compound & symmetry & theory & maximum dynamically screened moment of a d shell in the paramagnetic state [μB] & maximum equal-time d-shell moment [μB] & m*/m_band \\
\hline
Ba2 Co3 Cu2 Ir1 & Pm, No. 6 & PBEsol+DMFT & 1.008 & 1.635 & 2.656 \\
HfTiVN3 & P3m1 & PBEsol+DMFT & 1.596 & 2.259 & 3.436 \\